Calculated properties

Sr3P2O8 (0001) [R-3m]/Al2O3 (0001) [R-3c] stack by r2SCAN+rVV10 → work of separation 1.88 J m-2, closest atomic contact across the interface 1.83 Å, potential step due to the interface dipole -1.82 eV
NaAlF4 (010) [Cmcm]/GdAlO3 (100) [Pnma] heterostructure by r2SCAN+rVV10 with HSE06 band edges (remark: 4f levels left out) → valence band offset ΔE_v (positive if lower in the substrate) -3.57 eV, conduction band offset ΔE_c (positive if lower in the substrate) -1.11 eV
bilayer WSSe by r2SCAN+rVV10 (remark: this method failed a lab check: work of separation) → work of separation 0.356 J m-2
CdZnTe2 (100) [P-4m2] [zincblende (110)]/Bi2SiO5 (110) [Cmc21] stack by r2SCAN+rVV10 → work of separation 0.414 J m-2, closest atomic contact across the interface 2.17 Å, potential step due to the interface dipole 1.02 eV